PET-MAD-S 1.6 (machine-learned potential) predicts that orthorhombic Cd3HgS3Te in Pmm2 has a heat of formation of -0.62 eV atom⁻¹. LDA gives tetragonal Ga4AlAs5 in I-4 a heat of formation of -0.36 eV atom⁻¹. r2SCAN gives orthorhombic CdSnAsSb in I212121 a heat of formation of -0.13 eV atom⁻¹. r2SCAN gives In3Al4P3As4 in R3m a heat of formation of -0.52 eV atom⁻¹. MS1 gives tetragonal InAl4N3As2 in I-4m2 a heat of formation of -0.66 eV atom⁻¹. rSCAN gives orthorhombic Sc2Se2Te in Immm (remark: doubtful: it includes the strain energy of another functional's geometry) a heat of formation of -1.77 eV atom⁻¹. PET-OMat-S (machine-learned potential) predicts that In2Al2As3Sb in R3m has a heat of formation of -0.26 eV atom⁻¹. PBEsol predicts that rhombohedral CsBrCl2 in R-3m has a heat of formation of -1.22 eV atom⁻¹. rVV10 predicts that trigonal Ge3S4Te2 in P3m1 has a heat of formation of -0.17 eV atom⁻¹. r2SCAN predicts that LaPt4Pd in P-6m2 has a heat of formation of -0.81 eV atom⁻¹. WC predicts that cubic Rb2LiScCl6 in Fm-3m (remark: doubtful: it includes the strain energy of another functional's geometry) has a heat of formation of -2.11 eV atom⁻¹. PBEsol predicts that In8P3As4Sb in Pm has a heat of formation of -0.16 eV atom⁻¹. RPA@r2SCAN gives cubic NbIrPb in F-43m a heat of formation of -0.23 eV atom⁻¹. vdW-DF3-opt1 gives cubic Ca2CuGa in Fm-3m a heat of formation of -0.28 eV atom⁻¹. PET-OMat-S (machine-learned potential) gives Cu2HgSiS4 in Pc a heat of formation of -0.38 eV atom⁻¹. BEEF-vdW gives BaZn in P4/mmm a heat of formation of -0.26 eV atom⁻¹.